First-principles data

formula & system & method & remark & dipole moment [D] \\
\hline
gaseous Fe(C6H6) & name: (benzene)iron & ωB97M-V without VV10//ωB97X-D3(BJ) & spin-contaminated & 1.77 \\
gaseous NbH(SiH3)Cp(CO)3 & - & ωB97X-D3(BJ) & - & 4.28 \\